Simulation summary

BaCu3 (R-3m) by DFT (r2SCAN) => K_0 57 GPa
Y6CuTe5 (C2/m) by r2SCAN+rVV10 => Y 4d orbital occupancy per atom 2.2, yttrium 4d band centre (filled states only, Fermi level at zero) -2.73 eV, Cu 3d orbital occupancy per atom 9.6, copper 3d band centre (filled states only, Fermi level at zero) -3.44 eV, Te 5s orbital occupancy per atom 1.6, tellurium 5s band centre (filled states only, Fermi level at zero) -12.53 eV
Ca6Ag3Ge5 (Cm) by DFT (r2SCAN) => formation enthalpy -0.61 eV per atom
Ir2TiSn (I4/mmm) by DFT (r2SCAN) => electronic density of states N(E_F) with SO coupling 0.14 per eV per atom